DFT results

unsupported (001) nanosheet of 6 cation layers taken from the Pbcn polymorph of GeO2 (isostructural with α-PbO2), 2 H2O adsorbed per side per 46 Å², (2×1) surface unit cell, indices of the 4.3 × 5.3 × 4.8 Å bulk cell
functional: r2SCAN+rVV10
remark: not checked against measurements
layer-averaged bond length for cation layer 1 (layer 1 outermost, both faces averaged): 1.881 Å
layer-averaged bond length for cation layer 2 (layer 1 outermost, both faces averaged): 1.887 Å
layer-averaged bond length for cation layer 3 (layer 1 outermost, both faces averaged): 1.892 Å

a free-standing (001) film of 2 cation layers cut from α-PbO2-type (Pbcn) SnO2, indexed on a 4.7 × 5.7 × 5.2 Å cell, bare
functional: r2SCAN+rVV10
remark: not checked against measurements; the film left that phase as it relaxed, and what it became depends on the search
layer-averaged bond length for cation layer 1 (layer 1 outermost, both faces averaged): 2.038 Å

freestanding HfO2 membrane with (101) faces and 8 cation layers, derived from the tetragonal P42/nmc polymorph, H2O adsorbed on both surfaces at 4 per 45 Å² each, indexed to lattice parameters 3.6, 3.6 and 5.2 Å
functional: r2SCAN+rVV10
remark: not checked against measurements; it may have no barrier to the lower form; only metastable
layer-averaged bond length for cation layer 1 (layer 1 outermost, both faces averaged): 2.117 Å
layer-averaged bond length for cation layer 2 (layer 1 outermost, both faces averaged): 2.140 Å
layer-averaged bond length for cation layer 3 (layer 1 outermost, both faces averaged): 2.141 Å
layer-averaged bond length for cation layer 4 (layer 1 outermost, both faces averaged): 2.142 Å

slab model of the monoclinic Hf0.5Zr0.5O2 (110) surface (P21/c, free-standing, 8 cation layers), Hf/Zr in alternate layers, double-sided adsorption, 1 NH3 per side, cell area 38 Å²
functional: r2SCAN+rVV10
remark: not checked against measurements; sensitive to the arrangement of H
mean cation–anion bond length in cation layer 1 (numbered from the higher-vacuum-level side): 2.090 Å
mean cation–anion bond length in cation layer 2 (numbered from the higher-vacuum-level side): 2.131 Å
mean cation–anion bond length in cation layer 3 (numbered from the higher-vacuum-level side): 2.126 Å
mean cation–anion bond length in cation layer 4 (numbered from the higher-vacuum-level side): 2.132 Å
mean cation–anion bond length in cation layer 5 (numbered from the higher-vacuum-level side): 2.132 Å
mean cation–anion bond length in cation layer 6 (numbered from the higher-vacuum-level side): 2.127 Å